First-principles data

Within PBEsol, Ta₂SnKO₆ (Fm3̄m, no. 225) is found to have a formation energy of -2.4 eV/atom.